Calculated properties

Q: What does DFT (r2SCAN) give for magnesium diffusing interstitially in Ti5Si3 (space group P6_3/mcm)?
A: The μ(Mg) at the transition state is 0 μB, the relaxation volume ΔV_rel at the transition state is 18.7 Å3, the closest Mg-Ti contact in the saddle-point configuration is 2.32 angstrom and the closest Mg-Si contact in the saddle-point configuration is 2.85 angstrom.